{"formula": "ZrO2", "sg": "Pca21", "case": "Ti on Zr's site", "xc": "HSE", "remark": "this method missed its lab check on levels", "zero phonon line (hole capture at charge -1) [eV]": 3.73, "relaxation energy (hole capture at charge -1) [eV]": 1.11, "mean phonon energy (hole capture at charge -1) [meV]": 69, "lower bound on the Huang Rhys factor (hole capture at charge -1)": 16.2, "classical barrier to nonradiative capture (hole capture at charge -1) [eV]": 1.54, "emission peak if radiative (hole capture at charge -1) [eV]": 2.62}